Simulation summary

crystal; space group; case; functional; remark; result
Mg4In3Ga2; C2/m; neutral In-on-Mg antisite (next to 1 Ga, 7 In and 4 Mg), 36-atom cell; DFT-r2SCAN; -; "mean radial displacement of the defect's first coordination shell (positive outward) 0.034 Å; maximum change in position of a host atom 0.101 Å"
rhombohedral MgYSc₂Zn₄ intermetallic; R3̄m, no. 166; -; SG4; doubtful: it includes the strain energy of another functional's geometry; formation energy per atom -0.29 eV atom⁻¹
Ti4CrN5; R-3m; -; DFT-r2SCAN; -; "lattice constant a 2.989 Å; cell parameter along the c axis 36.31 Å"
CaPdAu; C2/m; neutral Ca vacancy, 36-atom cell; DFT-PBEsol; -; electronic density of states near the Fermi level (within about 0.4 eV) 0.370 states/eV per atom
tetragonal MoNi₂ intermetallic; I4/mmm, no. 139; (001) face, 16.1 Å thick film; DFT (LDA); -; electronic density of states near the Fermi level (within about 0.2 eV) 1.056 states/eV per atom
tetragonal NbRh intermetallic; P4/mmm, no. 123; copper substituting for rhodium (Cu(Rh)), 1/16 substitution; r2SCAN+SOC; doubtful: it includes the strain energy of another functional's geometry; substitutional energy 0.95 eV
trigonal Al₄As₃Sb; P3m1, no. 156; neutral arsenic-on-antimony antisite (As(Sb)) (site 2 of 2), 64-atom simulation cell, with respect to the elemental phases; rMS-RPBEl; doubtful: it includes the strain energy of another functional's geometry; ΔE_f -1.05 eV
tetragonal ScRu₂Ga₂ intermetallic; P4/mbm, no. 127; neutral scandium-on-ruthenium antisite (Sc(Ru)), 30-atom simulation cell, with respect to the elemental phases; DFT-PBEsol; doubtful: the cell's symmetry or starting geometry may have kept it from a lower structure; ΔE_f 0.54 eV